Crystal, Space group, Method, Result
V3Co3Ga2, No. 160, DFT-r2SCAN, nearest-neighbour bond length d(Co–Ga) 2.43 Å; nearest-neighbour bond length d(V–Co) 2.44 Å; V–V nearest-neighbor distance 2.53 Å
NiPtZn3Sn2, No. 194, DFT-r2SCAN, Zn–Zn nearest-neighbor distance 2.42 Å; nearest-neighbour bond length d(Ni–Zn) 2.44 Å; nearest-neighbour bond length d(Ni–Sn) 2.63 Å; nearest-neighbour bond length d(Pt–Zn) 2.65 Å
AgZn4Sn, F-43m, DFT-r2SCAN, Zn–Zn nearest-neighbor distance 2.60 Å; nearest-neighbour bond length d(Ag–Zn) 3.07 Å; nearest-neighbour bond length d(Zn–Sn) 3.07 Å
CaCu5-type NdPt5, -, DFT-r2SCAN, Pt–Pt nearest-neighbor distance 2.69 Å; nearest-neighbour bond length d(Nd–Pt) 3.10 Å
Tl2AgZnF6, I4/mmm, DFT-r2SCAN, nearest-neighbour bond length d(Zn–F) 1.96 Å; nearest-neighbour bond length d(Ag–F) 2.11 Å; nearest-neighbour bond length d(Tl–F) 2.96 Å
Eu6TaO12, R-3, DFT-r2SCAN, nearest-neighbour bond length d(Ta–O) 2.00 Å; nearest-neighbour bond length d(Eu–O) 2.22 Å
Ca2Ir5InSi2, No. 127, DFT-r2SCAN, nearest-neighbour bond length d(Ir–Si) 2.38 Å; nearest-neighbour bond length d(Ca–Si) 2.81 Å; nearest-neighbour bond length d(Ir–In) 2.82 Å
C13H14N2O6S, No. 2, r2SCAN+rVV10, nearest-neighbour bond length d(H–O) 1.01 Å; nearest-neighbour bond length d(H–N) 1.03 Å; nearest-neighbour bond length d(C–H) 1.08 Å; nearest-neighbour bond length d(C–O) 1.25 Å; C–C nearest-neighbor distance 1.38 Å; nearest-neighbour bond length d(O–S) 1.47 Å
BaZnIn6, P4/mmm, DFT-r2SCAN, In–In nearest-neighbor distance 2.80 Å; nearest-neighbour bond length d(Zn–In) 2.91 Å; nearest-neighbour bond length d(Ba–In) 3.82 Å
Cs2ThCl4F2, No. 12, r2SCAN+rVV10, nearest-neighbour bond length d(Th–F) 2.15 Å; nearest-neighbour bond length d(Th–Cl) 2.73 Å; nearest-neighbour bond length d(Cs–F) 2.97 Å
Ca2MgZn, Cmcm, DFT-r2SCAN, nearest-neighbour bond length d(Mg–Zn) 2.81 Å; nearest-neighbour bond length d(Ca–Zn) 3.19 Å
EuRu2Ge2, No. 139, DFT-r2SCAN, nearest-neighbour bond length d(Ru–Ge) 2.43 Å; nearest-neighbour bond length d(Eu–Ru) 3.31 Å
UH2Cl2, No. 166, r2SCAN+rVV10, nearest-neighbour bond length d(U–H) 2.16 Å; nearest-neighbour bond length d(H–Cl) 2.48 Å
Sc3Ga, No. 71, DFT-r2SCAN, nearest-neighbour bond length d(Sc–Ga) 2.84 Å
BaZn4Sn12, No. 204, DFT-r2SCAN, nearest-neighbour bond length d(Zn–Sn) 2.75 Å; nearest-neighbour bond length d(Ba–Sn) 3.71 Å
CuAuSeS3, No. 11, DFT-r2SCAN, nearest-neighbour bond length d(Se–S) 2.25 Å; nearest-neighbour bond length d(Cu–S) 2.28 Å; nearest-neighbour bond length d(Au–S) 2.38 Å
KNaCe2Br8, No. 10, r2SCAN+U, nearest-neighbour bond length d(Ce–Br) 2.86 Å; nearest-neighbour bond length d(Na–Br) 2.94 Å; nearest-neighbour bond length d(K–Br) 3.19 Å
LaMoFe11, No. 44, DFT-r2SCAN, Fe–Fe nearest-neighbor distance 2.38 Å; nearest-neighbour bond length d(Mo–Fe) 2.40 Å; nearest-neighbour bond length d(La–Fe) 3.07 Å
LaPt2GaSi, No. 129, DFT-r2SCAN, nearest-neighbour bond length d(Pt–Si) 2.39 Å; nearest-neighbour bond length d(Pt–Ga) 2.59 Å; nearest-neighbour bond length d(La–Pt) 3.23 Å
YSbAt6, No. 5, r2SCAN+rVV10, nearest-neighbour bond length d(Sb–At) 3.11 Å; nearest-neighbour bond length d(Y–At) 3.11 Å
NbFeGe, No. 62, DFT-r2SCAN, nearest-neighbour bond length d(Fe–Ge) 2.44 Å; nearest-neighbour bond length d(Nb–Ge) 2.64 Å
Nb2As, No. 62, DFT-r2SCAN, nearest-neighbour bond length d(Nb–As) 2.57 Å
ScZr2In, No. 63, DFT-r2SCAN, nearest-neighbour bond length d(Sc–Zr) 3.11 Å; nearest-neighbour bond length d(Sc–In) 3.15 Å
tungsten(III) chloride (WCl3), No. 1, r2SCAN+U+rVV10, nearest-neighbour bond length d(W–Cl) 2.33 Å
Y2MgMnO6, No. 14, r2SCAN+U, nearest-neighbour bond length d(Mn–O) 1.90 Å; nearest-neighbour bond length d(Mg–O) 2.03 Å; nearest-neighbour bond length d(Y–O) 2.24 Å
Hf4Fe2Sn5, No. 10, DFT-r2SCAN, nearest-neighbour bond length d(Hf–Fe) 2.65 Å; nearest-neighbour bond length d(Fe–Sn) 2.66 Å; Sn–Sn nearest-neighbor distance 3.02 Å
Mo2AsS2, No. 11, DFT-r2SCAN, nearest-neighbour bond length d(Mo–S) 2.34 Å; nearest-neighbour bond length d(Mo–As) 2.69 Å
NaWF6, No. 12, r2SCAN+U, nearest-neighbour bond length d(W–F) 1.90 Å; nearest-neighbour bond length d(Na–F) 2.27 Å
YRhSbO, No. 129, DFT-r2SCAN, nearest-neighbour bond length d(Y–O) 2.28 Å; nearest-neighbour bond length d(Rh–Sb) 2.57 Å
LaCoPdAs2, P4/nmm, DFT-r2SCAN, nearest-neighbour bond length d(Co–As) 2.34 Å; nearest-neighbour bond length d(Pd–As) 2.61 Å; nearest-neighbour bond length d(La–As) 3.18 Å
HfZrNi4In2, P-6m2, DFT-r2SCAN, Ni–Ni nearest-neighbor distance 2.50 Å; nearest-neighbour bond length d(Ni–In) 2.57 Å; nearest-neighbour bond length d(Hf–Ni) 2.71 Å; nearest-neighbour bond length d(Zr–Ni) 2.74 Å
Tl3Nd2DySe6, No. 12, r2SCAN+rVV10, nearest-neighbour bond length d(Dy–Se) 2.87 Å; nearest-neighbour bond length d(Nd–Se) 2.95 Å; nearest-neighbour bond length d(Tl–Se) 3.28 Å